DFT results

| Formula | Symmetry | System | Functional | Remark | Result |
|---|---|---|---|---|---|
| Nb2Mn3Al | P63/mmc | (10-10) surface, 12.5 Å film | HSE06 hybrid DFT | doubtful | vacuum work function 4.22 eV |
| Nb3Au | Pm-3n | Pb substituting for Nb, 1 in 24 | HSE06 hybrid DFT | - | DOS within ~0.4 eV of E_F 0.851 states/eV per atom |
| In4AlP4As | I-4m2 | (100) surface, 6.2 Å film | HSE03 | - | ionization potential 5.37 eV |
| rhombohedral In₄Al₂P₃As₃ | R3 | P_As⁰ defect (site 2 of 3), 24-atom simulation cell, with respect to the elemental phases | r2SCAN meta-GGA | - | formation energy -0.08 eV |
| orthorhombic SrGaBi | Pnma | Vac_Bi⁰ defect, 24-atom simulation cell, with respect to the elemental phases | GGA-PBEsol | - | formation energy 1.57 eV |
| orthorhombic Y₇Au₂Te₂ | Imm2 | Ag_Au defect, sublattice concentration 1/6 | SCAN+rVV10 | - | DOS within ~0.4 eV of E_F 0.857 states/eV per atom |
| Al2O3 | P21/c | (001) surface, 10.1 Å film | HSE06 hybrid DFT | - | ionization potential 8.58 eV |
| HfSn2S3Se3 | - | neutral Sn-on-S antisite (next to 3 Sn) in a sheet, 27-atom cell | HISS | doubtful | electron affinity χ 5.10 eV |